DFT results

a 6-atom Mg cluster on α-cristobalite SiO2(101) with 4.9 single silanols per nm², unreacted with the surface by rev-vdW-DF2 (remark: the same calculation in r2SCAN+rVV10 missed its lab check; may include a change of the surface itself; the flat form isn't level) => ΔE(upright or heaped − flat-lying) -0.61 eV
adsorbed manganese cluster of 6 atoms on clean MgO(100), unreacted adsorbed state by rev-vdW-DF2 (remark: the same calculation in r2SCAN+rVV10 missed its lab check) => ΔE(upright or heaped − flat-lying) -1.35 eV
Mn4 adsorbed on single-layer 1T-PtSe2, unreacted adsorbed state by r2SCAN+rVV10 (remark: this method missed its lab check; rests on an intact structure that is metastable against reacting with the surface; its magnetic state differs between methods; the flat form isn't level) => ΔE(upright or heaped − flat-lying) -0.04 eV
a 2-atom Mn cluster on monolayer MoSe2, unreacted with the surface by DFT (PBEsol) (remark: the same calculation in r2SCAN+rVV10 missed its lab check; rests on an intact structure that is metastable against reacting with the surface) => ΔE(upright or heaped − flat-lying) 0.22 eV
adsorbed manganese cluster of 4 atoms on clean InP(110), unreacted adsorbed state by DFT (PBEsol) (remark: the same calculation in r2SCAN+rVV10 missed its lab check; may include a change of the surface itself; an atom lies within the surface; rests on an intact structure that is metastable against reacting with the surface; its magnetic state differs between methods; the flat form isn't level) => ΔE(upright or heaped − flat-lying) -1.00 eV
Ru_6/β-Si3N4(10-10), NH2 density 4.5 nm⁻², NH density 4.5 nm⁻², unreacted adsorbed state by HSE06+D3(BJ)//r2SCAN+rVV10 (remark: the same calculation in r2SCAN+rVV10 missed its lab check; the flat form isn't level) => ΔE(upright or heaped − flat-lying) -2.24 eV
4-atom Ag nanocluster on W(110) with O occupying threefold hollows in a (2×1) superstructure at 50% of a monolayer, unreacted adsorbed state by RPBE (remark: the same calculation in r2SCAN+rVV10 missed its lab check; a larger cell may hold a lower, longer shape) => ΔE(upright or heaped − flat-lying) -0.61 eV
a 4-atom Pd cluster on bare rutile TiO2(110), unreacted with the surface by r2SCAN+rVV10 (remark: this method missed its lab check; depends on the slab's thickness) => ΔE(upright or heaped − flat-lying) 0.06 eV
a 6-atom Mg cluster on monolayer MoTe2, unreacted with the surface by rev-vdW-DF2 (remark: the same calculation in r2SCAN+rVV10 missed its lab check) => ΔE(upright or heaped − flat-lying) 0.19 eV
2-atom Mn cluster on TiN(111) terminated by a complete O layer at the positions of the next N layer, unreacted adsorbed state by RPBE (remark: the same calculation in r2SCAN+rVV10 missed its lab check; an idealized termination) => ΔE(upright or heaped − flat-lying) 0.54 eV
3-atom Ag nucleus on a Rh(111) substrate, unreacted adsorbed state by DFT (PBEsol) (remark: the same calculation in r2SCAN+rVV10 missed its lab check) => ΔE(upright or heaped − flat-lying) 1.26 eV
5-atom Al cluster on the clean TiSi2 (C54) (001) surface, unreacted adsorbed state by r2SCAN+rVV10 (remark: this method missed its lab check; the thin slab distorts; the surface is metastable, as it has a lower form) => ΔE(upright or heaped − flat-lying) 1.37 eV
4-atom Sn cluster on a single sheet of h-BN, unreacted adsorbed state by r2SCAN+rVV10 (remark: this method missed its lab check) => ΔE(upright or heaped − flat-lying) 0.39 eV
Re_6 cluster on the clean wurtzite ZnO(10-10) surface, unreacted adsorbed state by HSE06+D3(BJ)//r2SCAN+rVV10 (remark: the same calculation in r2SCAN+rVV10 missed its lab check; a larger cell may hold a lower, longer shape; rests on an intact structure that is metastable against reacting with the surface; the program warned about an electronic state) => ΔE(upright or heaped − flat-lying) 0.08 eV
adsorbed antimony cluster of 2 atoms on clean GaAs(110), unreacted adsorbed state by rev-vdW-DF2 (remark: the same calculation in r2SCAN+rVV10 missed its lab check) => ΔE(upright or heaped − flat-lying) 0.94 eV
5-atom Mn cluster adsorbed on Si(111) whose top Si atoms each carry one CH3, unreacted adsorbed state by r2SCAN+rVV10 (remark: this method missed its lab check; may include a change of the surface itself; rests on an intact structure that is metastable against reacting with the surface; the flat form may be barely stable, or a saddle; its magnetic state differs between methods) => ΔE(upright or heaped − flat-lying) -1.11 eV